Simulation summary

α-alumina (space group #167), Ni dopant on an Al site (Ni$_{\mathrm{Al}}$), charge -1, spin 1, about C3 symmetry, nucleus: Al with 6 O at 1.81 to 1.99 Å, 3.21 Å from the atom with the most spin, mean of 3 alike by PBEsol on HSE06 geometries → quadrupole coupling eQVzz/h of ²⁷Al -3.72 MHz, net spin on the atom (in its Voronoi cell) 0.001 electrons
wurtzite aluminum nitride (space group #186), Zn–Ti complex (Zn$_{\mathrm{Al}}$–Ti$_{\mathrm{Al}}$), charge +1, spin 1/2, about Cs symmetry, nucleus: Al with 4 N at 1.87 to 1.91 Å, 1.91 Å from the atom with the most spin by r2SCAN on HSE06 geometries → quadrupole coupling eQVzz/h of ²⁷Al 4.25 MHz, net spin on the atom (in its Voronoi cell) -0.001 electrons